DFT results

Crystal	Space group	Case	Functional	Result	lab value
Zr5C4N	R-3m	-	r²SCAN	volume 12.9 Å³ per atom	-
AgCd2F5	Cmcm	-	r2SCAN0	volume 16.1 Å³ per atom	-
TiMo	Pm-3m	-	r²SCAN	volume 15.7 Å³ per atom	-
Mg2SeTe	R3m	-	strained cells' stresses (r2SCAN+rVV10)	longitudinal modulus, as AMSET was given it 63 GPa	-
IKO3	R3c	-	HSE	highest vibration at Γ, without the longitudinal shift, in HSE06 829 cm⁻¹; strength of the strongest infrared line in HSE06 1393 km/mol per formula unit; strength per volume of all the infrared lines in HSE06 22.51 km/mol per Å³; share of the strongest infrared line in the strength of all, in HSE06 67 %; frequency of the strongest infrared line in HSE06 760 cm⁻¹	-
BiSb	R3m	(11-20) surface	r2SCAN+rVV10	surface energy 0.66 J/m²	-
GaTeY2	Cmcm	-	HSE	formation energy -1.18 eV per atom	-
O4SnTi	P-421m	temperature: 300	r2SCAN+U	lattice thermal conductivity along c at 300 K by the Boltzmann equation in r2SCAN+U 11.48 W/(m K)	-
IrTe2Th3	C2/m	-	r2SCAN+rVV10	magnetic moment 0.00 μB per atom	-
CaGa2Li3	C2/m	-	r²SCAN	density 2.87 g/cm³; energy above competing phases 27 meV/atom; cohesive energy 2.40 eV/atom; states at Fermi level 0.33 per eV per atom	-
Ag2CdSnTe4	I-4	-	r²SCAN	volume 34.0 Å³ per atom	-
icosahedral boron arsenide (AsB6)	-	temperature: 300	Boltzmann equation in PET-MAD, on a structure that the potential relaxed and DFT didn't	mean lattice thermal conductivity at 300 K by the Boltzmann equation in a learned potential 113.88 W/(m K); lattice thermal conductivity in its best direction at 300 K by the Boltzmann equation in a learned potential 118.98 W/(m K); lattice thermal conductivity in its worst direction at 300 K by the Boltzmann equation in a learned potential 103.68 W/(m K); ratio of the best direction's lattice thermal conductivity to the worst's at 300 K by the Boltzmann equation in a learned potential 1.15; mean lattice thermal conductivity with one isotope of each element at 300 K by the Boltzmann equation in a learned potential 121.91 W/(m K); mean width of the phonons, as a share of their frequency, at 300 K by the Boltzmann equation in a learned potential 0.20 %	thermal conductivity = 1.2 W/(cm K) (boron carbide type, rhombohedral, 300 K, crystal orientation not reported)
AgInS5Zn3	P1	(01-1) surface plane	r²SCAN	surface energy 0.45 J/m²	-
CdS2Zn	I-42d	temperature: 300, grain: 20	Boltzmann equation in PET-MAD, on a structure that the potential relaxed and DFT didn't	mean lattice thermal conductivity in grains of 20 nm at 300 K by the Boltzmann equation in a learned potential 2.02 W/(m K)	-
O4Pb3	Pbam	-	HSE	calculated least direct gap 2.65 eV; density 9.31 g/cm³; energy above competing phases 54 meV/atom	O4Pb3 (P42/mbc): density = 9.05 g/cm³ (powder)
Ga4In2O9	P-3c1	-	derived from AMSET without the carriers' screening of phonons (r2SCAN's bands fitted to HSE06's, with spin-orbit coupling), and from the phonons' Boltzmann equation (r2SCAN)	peak figure of merit with electrons at 900 K for the lattice scaled from 300 K 0.086	-
CdZn2Te3	Cc	-	DD-RSH-CAM with spin-orbit coupling	calculated excess of the least direct gap over the band gap by DD-RSH-CAM 0.00 eV	-
Al6LaRh	P4/mmm	-	r2SCAN+rVV10	magnetic moment 0.00 μB per atom	-
AlMoO3	P21/m	(001) surface plane	r2SCAN+U	ionization energy 5.60 eV	-
SbTe4Y5	I4/m	element: Te	r2SCAN+rVV10, harmonic	lowest optical phonon at Γ (negative if imaginary) by r2SCAN 49 cm⁻¹; highest phonon at Γ without the LO shift by r2SCAN 184 cm⁻¹; lowest phonon among the waves that double the cell (negative if imaginary) by r2SCAN 35 cm⁻¹; most imaginary phonon (negative, or 0 if there is none) by r2SCAN 0 cm⁻¹; top of the phonon spectrum by r2SCAN 185 cm⁻¹; mean phonon frequency by r2SCAN 115 cm⁻¹	-
Au2InGaO4	P-3m1	-	r²SCAN	volume 13.3 Å³ per atom	-
Ir2YZr3	Pmc21	-	r²SCAN	magnetic moment 0.00 μB per atom	-
Br6Rb2Tc	Fm-3m	-	time-dependent r2SCAN	main peak of electron energy loss by TDDFT 21.9 eV	-
CuGaZr4	I422	-	r²SCAN	density 7.03 g/cm³; energy above competing phases 18 meV/atom; states at Fermi level 0.85 per eV per atom	-
OSc6Zr2	C2/m	-	r2SCAN, with independent particles	film's extinction coefficient k at 248 nm 1.97; film's refractive index n at 248 nm 1.41	-
wurtzite MgSe	-	-	Boltzmann equation in r2SCAN	share of the lattice thermal conductivity that is tunnelling between modes at 300 K by the Boltzmann equation in r2SCAN 0.15 %; ratio of the best direction's lattice thermal conductivity to the worst's at 300 K by the Boltzmann equation in r2SCAN 1.17; lattice thermal conductivity in its worst direction at 300 K by the Boltzmann equation in r2SCAN 23.56 W/(m K); mean width of the phonons, as a share of their frequency, at 300 K by the Boltzmann equation in r2SCAN 0.74 %; mean lattice thermal conductivity in r2SCAN at 300 K 24.91 W/(m K)	-
orthorhombic GaO3Tm	-	-	HSEsol	density 9.16 g/cm³; energy above competing phases 25 meV/atom	-
Al4Ga2O9	C2/m	-	r²SCAN	magnetic moment 0.00 μB per atom	-
Ba2CaUO6	P21/c	-	HSE	calculated least direct gap 4.15 eV; calculated band gap with spin-orbit coupling 3.81 eV	-
NiOsTa	P63/mmc	-	r²SCAN	formation energy -0.38 eV per atom	-
AlN4Ti3	Pm-3m	-	r²SCAN	spread of the superconducting gap over the Fermi surface in r2SCAN, with any correction for spin-orbit coupling 96 %; London penetration depth without defects in r2SCAN, with any correction for spin-orbit coupling 39 nm; coherence length without defects in r2SCAN, with any correction for spin-orbit coupling 52 nm; product of λ and the phonons' mean square energy in r2SCAN, with any correction for spin-orbit coupling 1119 meV²; logarithmic mean energy of the phonons that couple in r2SCAN, with any correction for spin-orbit coupling 30.6 meV; depairing current density without defects 129 MA/cm²	-
Hf5Si3	P63/mcm	-	r²SCAN	formation energy -0.79 eV per atom	formation enthalpy = -559 kJ/mol (298 K)